Computed values

crystal  space group  case  theory  remark  result
Mo(110) surface with a 1/2 ML (2×1) oxygen overlayer in threefold sites  -  N atom (in C9H17HfN2; bonded to 2 C and Hf) of reacted HfCp(NMe2)3 (split into C9H17HfN2 (on Mo and O) and C2H6N (on Mo)), adsorbate coverage of 0.89 per nm²  r²SCAN ΔSCF on r²SCAN+rVV10 geometries  not checked against measurements; other products may be lower; the hole is probably overscreened in this small cell  N 1s binding energy shift with respect to N bound to 2 C and one Hf in gaseous CpHf(NMe2)3 after addition of the adsorbate-free surface's work function 0.04 eV; final-state (screening) part of the N 1s shift (relative to N bonded to 2 C and Hf in gaseous HfCp(NMe2)3, after adding the adsorbate-free surface's work function) -1.58 eV
amorphous Ta2O5 with 4.7 OH/nm²  -  band of the bend of OH bonded to two Ta (the lower in wavenumber of 2 such; one mode per cell), A_cell = 1.3 nm²  r²SCAN+rVV10  such values missed their lab check in r2SCAN+rVV10; one small patch, and a learned potential made the glass  harmonic vibrational wavenumber ν̃ 804 cm⁻¹; harmonic frequency with H replaced by D 626 cm⁻¹
amorphous InGaZnO4 of low density (5.24 g/cm³)  -  -  r2SCAN meta-GGA  a learned potential made the glass  share of Zn atoms that are 3-coordinate 7 %; share of Zn atoms that are 4-coordinate 83 %; share of Zn atoms that are 5-coordinate 10 %
WC-type MoC  -  r²SCAN geometry  r²SCAN + Boltzmann transport with a constant mean free path  this method missed its lab check  low-field Hall coefficient R_0 for H ∥ a at T = 295 K 4.17 ×10⁻¹⁰ m³/C; low-field ordinary R_H (295 K, H ∥ c) 5.52 ×10⁻¹⁰ m³/C; ordinary ⟨R_H⟩ (295 K, B → 0, orientation average) 4.62 ×10⁻¹⁰ m³/C
gas-phase dissociative ionization e⁻ + SnMe2(OMe) → SnMe(OMe) + CH3⁺ + 2 e⁻  -  -  ωB97M-V//ωB97X-D3(BJ)  not checked against measurements  0 K thermochemical limit for the reaction 10.99 eV
Nb substituting for one Al atom at a depth of 2.8 Å in Al-terminated RuAl(100)  -  -  RPBE on rescaled rev-vdW-DF2 geometries  the same calculation in rev-vdW-DF2 missed its lab check on pure metals  substitution energy of Nb for Al relative to bulk Nb and bulk Al 0.00 eV; segregation energy relative to the equivalent site 5.8 Å below the surface (negative if this site is favored) 0.20 eV
atomic Co overlayer on CoSi(100) with both Co and Si exposed  -  lateral cell area: 1.17 nm²  RPBE//rev-vdW-DF2  not checked against measurements; at best metastable in rev-vdW-DF2; lies above a mixture of thinner and denser layers in rev-vdW-DF2; may be far too high, as forms that rebuild the surface were set aside  E_f per adsorbate at 15.4 nm⁻² (average, referenced to bulk Co) 0.43 eV
amorphous In-Ga-Zn oxide (In:Ga:Zn = 3:1:1)  -  Ga atom (bonded to 4 O at 1.79 to 1.90 Å) (the lower in coupling of 2 such), defect-free, quenched sample 4  LAK on r²SCAN geometries  such values missed their lab check; a learned potential made the glass  ⁷¹Ga quadrupole coupling C_Q (eQV_zz/h) 17.6 MHz
M-phase (P21/c) ZrO2 (110) film with 8 layers of metal ions and vacuum on both sides  -  2×1 surface cell, no adsorbates  r²SCAN+rVV10  not checked against measurements  E_surf (mean of both faces) 1.71 J m-2; ΔE vs. bulk monoclinic (P21/c) 514.5 meV per cation; magnitude of the vacuum potential step across the slab 0.00 eV
amorphous Si3N4 with 4.3 NH2 and 4.3 NH per nm²  -  reaction N-H* + HfCl4 → N-HfCl3* + HCl at a full inhibitor layer of butyltrihydroxysilane (bound by Si(nBu)(OH)3 + NH2* → SiC4H11O3* + NH3; 3.4 per nm²), less one molecule per cell,, 1.16 nm² cell, gas at 10 Pa  transition-state theory on optB88-vdW//r²SCAN+rVV10  not checked against measurements; an unconfirmed saddle; its edge-sharing tetrahedra may be unusually reactive; one patch of a glass that a learned potential made; the reference layer relaxed to a lower form; the slab has a lower form; with estimated vibrations  common logarithm of the forward reaction rate coefficient (per second, from the adsorbed state) at 250 °C -3.3
an O vacancy with added 2 F near the interface of amorphous Al2O3 on amorphous SiO2  -  0.6 Å into the amorphous Al2O3 from interface 1  HSE06 hybrid DFT  one site in one model; not checked against measurements  binding energy relative to 2 separated F interstitials 4.7 Å deep in amorphous SiO2 (positive for binding), with the Fermi level at the a-Al2O3 midgap 5.87 eV; BE (positive if bound) vs. 2 separate interstitial F 4.7 Å into a-SiO2, E_F set at the a-Al2O3 CBM 0.44 eV
Cu2Sb  P4/nmm  -  r²SCAN + SOC + Boltzmann transport  the same calculation in r2SCAN missed its lab check  a-axis phonon-limited resistivity at 295 K 9.05 μΩ-cm; phonon-limited electrical resistivity along c at 295 K 11.9 μΩ-cm; directionally averaged electron-phonon resistivity at 295 K 9.84 μΩ-cm